Simulation summary

formula, symmetry, method, remark, result
CdMn(CO3)2, R-3, r2SCAN+U, -, elastic constant (C11) 206 GPa; elastic constant (C12) 96.9 GPa; elastic constant (C13) 78.4 GPa; elastic constant (C33) 115 GPa; elastic constant (C44) 39.2 GPa; elastic constant (C14) 16.4 GPa
AgHg2InS4, Cm, r2SCAN+rVV10, -, elastic constant (C46) -0.9 GPa
AgScO2, P6_3/mmc, DFT (r2SCAN), -, elastic constant (C11) 217 GPa; elastic constant (C12) 69.4 GPa; elastic constant (C13) 84.2 GPa; elastic constant (C33) 355 GPa; elastic constant (C44) 11.1 GPa
C15H12O2, P2_1, r2SCAN+rVV10, -, elastic constant (C46) 0.1 GPa
MgCo2(PO4)2F2, P-1, r2SCAN+U, -, elastic constant (C44) 66.3 GPa; elastic constant (C55) 71.1 GPa; elastic constant (C66) 44.5 GPa; elastic constant (C14) -0.1 GPa; elastic constant (C15) -31.2 GPa; elastic constant (C16) -8.3 GPa
Ag3CuF7, Cm, DFT (r2SCAN), -, elastic constant (C46) -3.5 GPa
Ru3RhGa4, Pmmm, DFT (r2SCAN), -, elastic constant (C44) 81.8 GPa; elastic constant (C55) 115 GPa; elastic constant (C66) 115 GPa
body-centered cubic elemental mercury, -, DFT (r2SCAN), -, elastic constant (C11) 21.1 GPa; elastic constant (C12) 17.4 GPa; elastic constant (C44) 4.7 GPa
Sr3Ga2S6, C2/c, DFT (r2SCAN), -, elastic constant (C46) -4.1 GPa
La5YBi6, C2/m, r2SCAN+rVV10, -, elastic constant (C44) 45.8 GPa; elastic constant (C55) 45.6 GPa; elastic constant (C66) 32.5 GPa; elastic constant (C15) -18.4 GPa; elastic constant (C25) 18.3 GPa; elastic constant (C35) 0.0 GPa
Li3RhH4, Cmcm, DFT (r2SCAN), -, elastic constant (C44) 19.2 GPa; elastic constant (C55) 22.6 GPa; elastic constant (C66) 30.8 GPa
BaMnO3, P63cm, r2SCAN+U, -, elastic constant (C11) 154 GPa; elastic constant (C12) 57.9 GPa; elastic constant (C13) 12.9 GPa; elastic constant (C33) 200 GPa; elastic constant (C44) 13.4 GPa
C8H8Cl2CuN4O8, C2/c, r2SCAN+rVV10, -, elastic constant (C46) -1.2 GPa
Pu2Pd2In, P4/mbm, DFT (r2SCAN), -, elastic constant (C11) 116 GPa; elastic constant (C12) 63.3 GPa; elastic constant (C13) 71.5 GPa; elastic constant (C33) 112 GPa; elastic constant (C44) 41.3 GPa; elastic constant (C66) 35.6 GPa
Zr2Au6Zn, C2/m, DFT (r2SCAN), -, elastic constant (C44) 16.5 GPa; elastic constant (C55) 60.8 GPa; elastic constant (C66) 15.4 GPa; elastic constant (C15) -4.4 GPa; elastic constant (C25) 15.6 GPa; elastic constant (C35) -0.1 GPa
Ba2SbO2Se2, I4/mmm, DFT (r2SCAN), -, elastic constant (C11) 124 GPa; elastic constant (C12) 68.1 GPa; elastic constant (C13) 20.5 GPa; elastic constant (C33) 75.0 GPa; elastic constant (C44) 16.6 GPa; elastic constant (C66) 70.9 GPa
Ba5In, C2/m, DFT (r2SCAN), -, elastic constant (C44) 8.3 GPa; elastic constant (C55) 6.4 GPa; elastic constant (C66) 8.7 GPa; elastic constant (C15) -1.0 GPa; elastic constant (C25) -1.5 GPa; elastic constant (C35) 2.0 GPa
Ni4Cu2Si7, C2/m, DFT (r2SCAN), -, elastic constant (C44) 94.4 GPa; elastic constant (C55) 71.7 GPa; elastic constant (C66) 51.7 GPa; elastic constant (C15) -5.6 GPa; elastic constant (C25) -27.7 GPa; elastic constant (C35) 13.8 GPa
C10H18AgN3O6, P-1, r2SCAN+rVV10, -, elastic constant (C11) 61.7 GPa; elastic constant (C12) 15.3 GPa; elastic constant (C13) 14.3 GPa; elastic constant (C22) 21.5 GPa; elastic constant (C23) 11.5 GPa; elastic constant (C33) 23.4 GPa
Mg3Ag2Ga4, C2/m, DFT (r2SCAN), -, elastic constant (C46) -13.2 GPa
Sm2Cu(SO4)2(TeO3)2, P-1, DFT (r2SCAN), -, elastic constant (C45) 7.1 GPa; elastic constant (C46) -4.0 GPa; elastic constant (C56) 3.5 GPa
Ba3Pd7Ag2, R-3m, DFT (r2SCAN), -, elastic constant (C11) 130 GPa; elastic constant (C12) 70.9 GPa; elastic constant (C13) 57.5 GPa; elastic constant (C33) 146 GPa; elastic constant (C44) 27.7 GPa; elastic constant (C14) 7.7 GPa
CuH2C10O4F12, P-1, r2SCAN+rVV10, -, elastic constant (C24) -0.5 GPa; elastic constant (C25) -0.7 GPa; elastic constant (C26) -2.3 GPa; elastic constant (C34) -1.8 GPa; elastic constant (C35) 4.2 GPa; elastic constant (C36) 1.1 GPa
Mn2GeSe4, I-4, r2SCAN+rVV10, -, elastic constant (C16) 2.4 GPa
Sc4Co2PdZn, R-3m, DFT (r2SCAN), -, elastic constant (C11) 168 GPa; elastic constant (C12) 64.9 GPa; elastic constant (C13) 59.7 GPa; elastic constant (C33) 174 GPa; elastic constant (C44) 52.0 GPa; elastic constant (C14) -3.0 GPa
Ba2PtSb2, C2/m, r2SCAN+rVV10, -, elastic constant (C44) 26.1 GPa; elastic constant (C55) 27.1 GPa; elastic constant (C66) 16.5 GPa; elastic constant (C15) -4.8 GPa; elastic constant (C25) -1.8 GPa; elastic constant (C35) -4.0 GPa
molybdenum dinitride, P-6m2, DFT (r2SCAN), -, elastic constant (C11) 551 GPa; elastic constant (C12) 188 GPa; elastic constant (C13) 190 GPa; elastic constant (C33) 1008 GPa; elastic constant (C44) 213 GPa
MgTi5, P-6m2, DFT (r2SCAN), elastically unstable, elastic constant (C11) 145 GPa; elastic constant (C12) 97.2 GPa; elastic constant (C13) 52.1 GPa; elastic constant (C33) 189 GPa; elastic constant (C44) -1.2 GPa
kagome-staircase nickel orthovanadate, -, r2SCAN+U, -, elastic constant (C11) 227 GPa; elastic constant (C12) 94.2 GPa; elastic constant (C13) 92.0 GPa; elastic constant (C22) 253 GPa; elastic constant (C23) 95.2 GPa; elastic constant (C33) 237 GPa
Sc8PtGa2, C2/m, DFT (r2SCAN), -, elastic constant (C46) 5.2 GPa
Y3Co3Zn, Cmcm, DFT (r2SCAN), -, elastic constant (C44) 31.1 GPa; elastic constant (C55) 25.2 GPa; elastic constant (C66) 30.9 GPa
TlIn3S5, C2/m, DFT (r2SCAN), -, elastic constant (C44) 9.3 GPa; elastic constant (C55) 22.3 GPa; elastic constant (C66) 18.2 GPa; elastic constant (C15) -4.2 GPa; elastic constant (C25) -7.1 GPa; elastic constant (C35) -11.2 GPa